1. Cs$_2$TeCl$_4$Br$_2$(100) (space group I4/mmm), 11.3 Å thin film: hybrid DFT (HSE06) E$_{vac}$ − E$_{CBM}$ 3.52 eV
2. AlScY$_2$O$_6$(11$\bar{2}$0) (space group R$\bar{3}$), 5.5 Å thin film: DFT (r2SCAN) E$_{vac}$ − E$_{CBM}$ 2.13 eV